Computed values

## BaTe2(101) (I4/mcm) with an YVO4(110) (I4_1/amd) overlayer
r²SCAN+rVV10 with HSE06 band edges results
band offset VBM(film) − VBM(substrate): -3.47 eV
band offset CBM(film) − CBM(substrate): -0.0986 eV

## C2/c SrSiO3(11-1) on R-3m Sr3V2O8(01-12)
r²SCAN+rVV10 with HSE06 band edges results
band offset VBM(film) − VBM(substrate): 0.239 eV
band offset CBM(film) − CBM(substrate): 1.46 eV

## Pm-3m K3AuO(110) on Fm-3m CaF2(110)
r²SCAN+rVV10 with HSE06 band edges results
band offset VBM(film) − VBM(substrate): 4.18 eV
band offset CBM(film) − CBM(substrate): -3.91 eV

## SrF2(111) (Fm-3m) with a Bi2Se3(0001) (R-3m) overlayer
r²SCAN+rVV10 with HSE06 band edges results
band offset VBM(film) − VBM(substrate): 3.47 eV
band offset CBM(film) − CBM(substrate): -5.38 eV

## Fm-3m NaCl(100) on F-43m DyNiSb(100)
r²SCAN+rVV10 with HSE06 band edges results
remark: 4f levels left out
band offset VBM(film) − VBM(substrate): -5.06 eV
band offset CBM(film) − CBM(substrate): 1.19 eV

## Ba2HfS4(001) (I4/mmm) with a BaHI(001) (P4/nmm) overlayer
r²SCAN+rVV10 with HSE06 band edges results
band offset VBM(film) − VBM(substrate): -0.448 eV
band offset CBM(film) − CBM(substrate): 1.42 eV

## Si(110) (Fd-3m) with a RbIO3(11-20) (R3m) overlayer
r²SCAN+rVV10 with HSE06 band edges results
band offset VBM(film) − VBM(substrate): -1.44 eV
band offset CBM(film) − CBM(substrate): 1.03 eV

## SrMg2As2(10-11) (P-3m1) with a SrMg2N2(10-11) (P-3m1) overlayer
r²SCAN+rVV10 with HSE06 band edges results
band offset VBM(film) − VBM(substrate): 0.0944 eV
band offset CBM(film) − CBM(substrate): 1.18 eV

## SrTiO3(110) (Pm-3m) with a Ca3PN(110) (Pm-3m) overlayer
r²SCAN+rVV10 with HSE06 band edges results
band offset VBM(film) − VBM(substrate): 3.06 eV
band offset CBM(film) − CBM(substrate): 1.34 eV

## C2/m CuNbO3(021) on P41212 TeO2(100), fit 2
r²SCAN+rVV10 with HSE06 band edges results
band offset VBM(film) − VBM(substrate): 1.15 eV
band offset CBM(film) − CBM(substrate): -0.737 eV

## I-42d AgAlTe2(101) on I4/mcm TlInTe2(100)
r²SCAN+rVV10 with HSE06 band edges results
band offset VBM(film) − VBM(substrate): 0.158 eV
band offset CBM(film) − CBM(substrate): 1.21 eV

## BaS(100) (Fm-3m) with a BaTiO3(100) (Amm2) overlayer
r²SCAN+rVV10 with HSE06 band edges results
band offset VBM(film) − VBM(substrate): -1.46 eV
band offset CBM(film) − CBM(substrate): -1.01 eV

## CaF2(111) (Fm-3m) with a TeO2(110) (P4_12_12) overlayer
r²SCAN+rVV10 with HSE06 band edges results
band offset VBM(film) − VBM(substrate): 2.75 eV
band offset CBM(film) − CBM(substrate): -2.62 eV

## Al2O3(01-12) (R-3c) with a RuIn3(001) (P4_2/mnm) overlayer
r²SCAN+rVV10 with HSE06 band edges results
band offset VBM(film) − VBM(substrate): 3.85 eV
band offset CBM(film) − CBM(substrate): -3.79 eV

## I41/a HfGeO4(001) on P4/mmm K2PdCl4(001)
r²SCAN+rVV10 with HSE06 band edges results
band offset VBM(film) − VBM(substrate): -3.36 eV
band offset CBM(film) − CBM(substrate): -0.165 eV

## LaBO3(100) (Pnma) with a GeO2(10-10) (P3_121) overlayer, lattice match 2
r²SCAN+rVV10 with HSE06 band edges results
band offset VBM(film) − VBM(substrate): -1.70 eV
band offset CBM(film) − CBM(substrate): -3.00 eV